Relaxed structures from a DFT study of the reaction SiH3* → SiH2* + H* (decomposition of an adsorbed fragment; the group's H moves to a surface Si atom that is three or more bonds from its site, and its Si atom bonds to a surface Si atom that is two bonds from its site) at the two atoms of one dimer (Si-SiH3 and Si-H) on otherwise clean Si(001)-2×1, strained by −3.0% in its plane

They can include metastable forms and reference structures, such as a clean host or a free molecule. Learned potentials proposed many of the starting structures, and made any amorphous part.

A slab (H38Si113), relaxed in r2SCAN+rVV10 with the first 64 atoms held:
151
Lattice="14.9135 0 0 0 14.9135 0 0 0 25" pbc="T T F"
H 1.864 0.753 6
H 5.593 0.753 6
H 9.321 0.753 6
H 13.049 0.753 6
H 1.864 2.975 6
H 5.593 2.975 6
H 9.321 2.975 6
H 13.049 2.975 6
H 1.864 4.482 6
H 5.593 4.482 6
H 9.321 4.482 6
H 13.049 4.482 6
H 1.864 6.704 6
H 5.593 6.704 6
H 9.321 6.704 6
H 13.049 6.704 6
H 1.864 8.21 6
H 5.593 8.21 6
H 9.321 8.21 6
H 13.049 8.21 6
H 1.864 10.432 6
H 5.593 10.432 6
H 9.321 10.432 6
H 13.049 10.432 6
H 1.864 11.938 6
H 5.593 11.938 6
H 9.321 11.938 6
H 13.049 11.938 6
H 1.864 14.16 6
H 5.593 14.16 6
H 9.321 14.16 6
H 13.049 14.16 6
Si 1.864 1.864 6.993
Si 5.593 1.864 6.993
Si 9.321 1.864 6.993
Si 13.049 1.864 6.993
Si 1.864 5.593 6.993
Si 5.593 5.593 6.993
Si 9.321 5.593 6.993
Si 13.049 5.593 6.993
Si 1.864 9.321 6.993
Si 5.593 9.321 6.993
Si 9.321 9.321 6.993
Si 13.049 9.321 6.993
Si 1.864 13.049 6.993
Si 5.593 13.049 6.993
Si 9.321 13.049 6.993
Si 13.049 13.049 6.993
Si 0 1.864 8.38
Si 3.728 1.864 8.38
Si 7.457 1.864 8.38
Si 11.185 1.864 8.38
Si 0 5.593 8.38
Si 3.728 5.593 8.38
Si 7.457 5.593 8.38
Si 11.185 5.593 8.38
Si 0 9.321 8.38
Si 3.728 9.321 8.38
Si 7.457 9.321 8.38
Si 11.185 9.321 8.38
Si 0 13.049 8.38
Si 3.728 13.049 8.38
Si 7.457 13.049 8.38
Si 11.185 13.049 8.38
Si 11.244 7.445 9.742
Si 14.855 -0.001 9.768
Si 3.77 3.731 9.776
Si 7.417 3.731 9.774
Si 11.195 3.732 9.788
Si 14.874 3.727 9.774
Si 3.776 7.449 9.758
Si 7.415 7.453 9.766
Si 14.887 7.455 9.754
Si 3.762 11.191 9.758
Si 7.42 11.187 9.754
Si 11.248 11.201 9.753
Si 14.888 11.19 9.77
Si 3.757 14.912 9.782
Si 7.414 14.912 9.783
Si 11.198 14.907 9.785
Si 9.346 7.417 11.019
Si 1.872 7.458 11.048
Si 9.338 11.222 11.022
Si 1.84 0.002 11.07
Si 1.864 3.734 11.077
Si 9.292 3.752 11.119
Si 1.875 11.181 11.079
Si 9.3 14.888 11.118
Si 13.038 3.713 11.246
Si 5.587 7.432 11.245
Si 13.063 7.452 11.213
Si 5.59 11.194 11.213
Si 13.065 11.211 11.242
Si 5.6 3.738 11.258
Si 5.589 14.911 11.268
Si 13.032 14.908 11.253
Si 9.445 9.318 12.267
Si 1.854 1.865 12.439
Si 1.894 5.609 12.418
Si 1.937 9.306 12.42
Si 1.846 13.051 12.438
Si 9.306 1.862 12.456
Si 9.249 5.635 12.488
Si 9.295 13.008 12.489
Si 13.039 5.593 12.646
Si 5.576 9.328 12.611
Si 13.088 9.321 12.622
Si 5.59 1.871 12.689
Si 13.037 1.858 12.693
Si 5.601 5.588 12.721
Si 5.582 13.03 12.686
Si 13.021 13.056 12.708
Si 7.646 9.315 13.648
Si 0.086 5.636 13.924
Si 0.121 9.289 13.909
Si 11.127 9.324 13.871
Si 0.078 1.735 13.998
Si 11.085 1.74 14.005
Si 3.635 1.982 13.986
Si 7.531 1.978 14.011
Si 3.621 5.518 13.972
Si 11.089 5.645 13.951
Si 3.666 9.39 13.981
Si 3.629 12.932 13.98
Si 11.052 13.106 14.011
Si 0.072 13.18 14.001
Si 7.526 5.586 14.093
Si 7.496 12.931 14.058
Si 2.737 0.001 14.73
Si 1.027 3.694 14.736
Si 1.049 11.23 14.727
Si 8.444 0.003 14.789
Si 10.154 3.704 14.76
Si 0.757 7.463 15.216
Si 3.148 7.454 15.181
Si 10.472 7.522 15.186
Si 8.084 7.625 15.19
Si 8.157 10.97 15.21
Si 10.542 11.151 15.178
Si 0.537 0.001 15.534
Si 3.221 3.747 15.5
Si 7.962 3.745 15.526
Si 3.243 11.168 15.498
Si 10.653 14.892 15.512
H 11.079 7.547 16.549
H 3.679 7.445 16.575
H 0.14 7.473 16.572
H 5.819 9.345 16.64
H 11.12 11.071 16.552
Si 7.309 9.308 16.71
H 7.711 9.307 18.145

A slab (H36Si113), relaxed in r2SCAN+rVV10 with the first 64 atoms held:
149
Lattice="14.9135 0 0 0 14.9135 0 0 0 25" pbc="T T F"
H 1.864 0.753 6
H 5.593 0.753 6
H 9.321 0.753 6
H 13.049 0.753 6
H 1.864 2.975 6
H 5.593 2.975 6
H 9.321 2.975 6
H 13.049 2.975 6
H 1.864 4.482 6
H 5.593 4.482 6
H 9.321 4.482 6
H 13.049 4.482 6
H 1.864 6.704 6
H 5.593 6.704 6
H 9.321 6.704 6
H 13.049 6.704 6
H 1.864 8.21 6
H 5.593 8.21 6
H 9.321 8.21 6
H 13.049 8.21 6
H 1.864 10.432 6
H 5.593 10.432 6
H 9.321 10.432 6
H 13.049 10.432 6
H 1.864 11.938 6
H 5.593 11.938 6
H 9.321 11.938 6
H 13.049 11.938 6
H 1.864 14.16 6
H 5.593 14.16 6
H 9.321 14.16 6
H 13.049 14.16 6
Si 1.864 1.864 6.993
Si 5.593 1.864 6.993
Si 9.321 1.864 6.993
Si 13.049 1.864 6.993
Si 1.864 5.593 6.993
Si 5.593 5.593 6.993
Si 9.321 5.593 6.993
Si 13.049 5.593 6.993
Si 1.864 9.321 6.993
Si 5.593 9.321 6.993
Si 9.321 9.321 6.993
Si 13.049 9.321 6.993
Si 1.864 13.049 6.993
Si 5.593 13.049 6.993
Si 9.321 13.049 6.993
Si 13.049 13.049 6.993
Si 0 1.864 8.38
Si 3.728 1.864 8.38
Si 7.457 1.864 8.38
Si 11.185 1.864 8.38
Si 0 5.593 8.38
Si 3.728 5.593 8.38
Si 7.457 5.593 8.38
Si 11.185 5.593 8.38
Si 0 9.321 8.38
Si 3.728 9.321 8.38
Si 7.457 9.321 8.38
Si 11.185 9.321 8.38
Si 0 13.049 8.38
Si 3.728 13.049 8.38
Si 7.457 13.049 8.38
Si 11.185 13.049 8.38
Si 11.24 7.445 9.741
Si 7.416 -0.001 9.782
Si 14.856 -0.001 9.768
Si 3.772 3.732 9.775
Si 7.418 3.73 9.772
Si 11.195 3.732 9.788
Si 14.875 3.727 9.774
Si 3.767 7.449 9.762
Si 7.408 7.453 9.763
Si 14.886 7.455 9.755
Si 3.767 11.191 9.757
Si 7.428 11.188 9.757
Si 11.248 11.201 9.754
Si 14.891 11.189 9.771
Si 3.76 14.912 9.78
Si 11.197 14.906 9.785
Si 9.339 7.419 11.015
Si 9.345 11.224 11.032
Si 1.842 0.001 11.068
Si 1.866 3.735 11.076
Si 9.293 3.754 11.119
Si 1.864 7.458 11.061
Si 1.879 11.18 11.078
Si 9.3 14.886 11.12
Si 13.039 3.715 11.245
Si 5.581 7.43 11.243
Si 13.06 7.453 11.211
Si 5.596 11.196 11.212
Si 13.066 11.212 11.241
Si 5.602 3.737 11.255
Si 5.59 14.911 11.267
Si 13.032 14.911 11.251
Si 9.444 9.315 12.271
Si 1.857 1.865 12.435
Si 1.893 5.606 12.428
Si 1.939 9.309 12.43
Si 1.852 13.051 12.436
Si 9.306 1.864 12.453
Si 9.244 5.638 12.484
Si 9.301 13.008 12.504
Si 13.032 5.595 12.643
Si 5.576 9.328 12.605
Si 13.083 9.322 12.618
Si 5.59 1.87 12.687
Si 13.038 1.86 12.691
Si 5.601 5.585 12.718
Si 5.586 13.033 12.686
Si 13.028 13.058 12.706
Si 7.641 9.311 13.646
Si 0.071 5.633 13.932
Si 11.083 5.647 13.946
Si 0.108 9.294 13.915
Si 11.131 9.321 13.875
Si 0.08 1.736 13.991
Si 11.087 1.745 14.002
Si 3.636 1.983 13.983
Si 7.533 1.977 14.008
Si 3.627 5.512 13.974
Si 3.675 9.395 13.983
Si 3.634 12.931 13.979
Si 11.069 13.122 14.019
Si 0.077 13.183 13.997
Si 7.524 5.586 14.091
Si 7.495 12.93 14.066
Si 2.742 0 14.728
Si 1.024 3.694 14.733
Si 1.047 11.232 14.728
Si 8.449 0.003 14.785
Si 10.149 3.705 14.754
Si 10.528 11.158 15.138
Si 0.781 7.466 15.166
Si 3.168 7.455 15.178
Si 10.473 7.52 15.192
Si 8.085 7.623 15.19
Si 8.155 10.967 15.21
Si 0.54 0.004 15.529
Si 3.22 3.743 15.502
Si 7.959 3.745 15.525
Si 3.245 11.171 15.5
Si 10.657 14.904 15.517
H 3.687 7.445 16.576
H 11.078 7.535 16.555
H 5.809 9.343 16.589
Si 7.296 9.307 16.7
H 7.665 9.301 18.144
